According to RPBE, vacancy-mediated gallium diffusion on the cobalt sublattice in hcp Co (path: the lowest for long-range travel) (remark: a rival form or path lies close; this method missed its lab check) has a ΔP_min, lowest principal value of the transition-state elastic dipole tensor less the orientational average of the ground-state one (P > 0 for expansion) of -1.1 eV, an intermediate principal value of the saddle-point elastic dipole tensor relative to the orientation-averaged ground state (positive = expansive) of -0.4 eV and a maximum eigenvalue of the elastic dipole difference P_saddle − ⟨P_gs⟩, with ⟨ ⟩ the average over orientations (positive = expansive) of 8.2 eV.
According to DFT (r2SCAN), He_{i} diffusion in cubic CaF2 (path: the lowest for long-range travel, charge 0) (remark: not checked against measurements) has a ΔP_min, lowest principal value of the transition-state elastic dipole tensor less the orientational average of the ground-state one (P > 0 for expansion) of 2.7 eV, an intermediate principal value of the saddle-point elastic dipole tensor relative to the orientation-averaged ground state (positive = expansive) of 3.1 eV and a maximum eigenvalue of the elastic dipole difference P_saddle − ⟨P_gs⟩, with ⟨ ⟩ the average over orientations (positive = expansive) of 4.8 eV.
According to DFT-PBEsol, vacancy-mediated vanadium diffusion on the niobium sublattice in body-centered cubic Nb (path: the lowest for long-range travel) (remark: an unconfirmed saddle; this method missed its lab check) has a ΔP_min, lowest principal value of the transition-state elastic dipole tensor less the orientational average of the ground-state one (P > 0 for expansion) of -3.2 eV, an intermediate principal value of the saddle-point elastic dipole tensor relative to the orientation-averaged ground state (positive = expansive) of 3.7 eV and a maximum eigenvalue of the elastic dipole difference P_saddle − ⟨P_gs⟩, with ⟨ ⟩ the average over orientations (positive = expansive) of 3.7 eV.